Calculated properties

Calculations on a neutral Ti-on-Cu antisite in TiRhCuSn [F-43m] (32-atom cell) with rev-vdW-DF2 (remark: doubtful: the moment doesn't fit the electron count, so bands are partly filled on this k-mesh) yield a calculated ε(lowest unoccupied) − ε(highest occupied) of 0.000 eV.